beta-potassium tetrahydridoborate by r2SCAN meta-GGA => unit-cell edge length a 4.684 Å, lattice parameter c 6.568 Å; vs measured: a = 4.684, c = 6.571 Å (low-temperature tetragonal, below 197 K)